MgSc2HfO6 [R-3] by HSE06 => E$_{form}$ -3.48 eV per atom
Sc2N [P63mc] by PET-OMAD-S (machine-learned potential) => V/N 15.6 Å^3/atom
Ti$_3$Ni$_2$Ga [P4/mmm, #123] by PET-OMat-S (machine-learned potential) => stiffness matrix element C44 62.41 GPa, Poisson's ratio (Voigt–Reuss–Hill average) 0.359, longitudinal sound velocity v$_l$ (polycrystalline) 5.353 km s⁻¹, polycrystalline shear wave velocity 2.513 km s⁻¹, Θ$_D$ (elastic) 346.6 K
BaZn2O3 [Immm] by HSE06 => V/N 13.3 Å^3/atom
ZrMoGe$_4$ [Cmmm, #65] by LDA => E$_{form}$ -0.32 eV per atom
ZnGeAs$_2$ (zinc germanium arsenide) [Pna2$_1$, #33] by PBEsol => calculated min. direct gap 0.230 eV; vs experiment: ZnGeAs2 (I-42d): band gap 1.15 eV
Cu2In2SO3 [Cm] by RPA@r2SCAN (remark: doubtful: the cells may differ in a second way, such as a distortion that only some of them made, so their differences needn't come from the stated change) => alloy formation enthalpy from the R$\bar{3}$m parent compounds CuInO$_2$ and CuInS$_2$ 96.19 meV atom⁻¹
SO$_2$ (sulphur dioxide) [C2/c, #15] by rVV10 => lowest zone-centre optic mode frequency (negative when imaginary) -313.7 1/cm